| compound | space group | system | theory | remark | result |
|---|---|---|---|---|---|
| GaAl7N8 | Cm | S on N's site, an ordered alloy, on the 4b site with 4 Al neighbours at a mean 1.89 Å | HSE06 | - | dNN(S–Al) at q = +1 2.21 Å; magnitude of the S displacement from its lattice site for defect charge +1 0.05 Å; dNN(S–Al) at q = 0 2.22 Å; magnitude of the S displacement from its lattice site for defect charge 0 0.10 Å |
| aluminum nitride | - | S incorporated on the N sublattice | DD-RSH-CAM | this charge state isn't settled | dNN(S–Al) at q = -1 2.21 Å; magnitude of the S displacement from its lattice site for defect charge -1 0.13 Å |
| alpha-aluminum fluoride | - | S incorporated on the F sublattice | HSE06 | this charge state isn't settled | dNN(S–Al) at q = 0 2.22 Å; magnitude of the S displacement from its lattice site for defect charge 0 0.72 Å; dNN(S–Al) at q = -1 2.14 Å; magnitude of the S displacement from its lattice site for defect charge -1 0.74 Å |
| monoclinic InAl7N8 | Cm | S incorporated on the N sublattice, ordered-alloy cell, site 2a, Al coordination number 4, mean interatomic distance to these Al atoms 1.94 Å | r²SCAN | this charge state isn't settled | dNN(S–Al) at q = 0 2.25 Å; magnitude of the S displacement from its lattice site for defect charge 0 0.13 Å |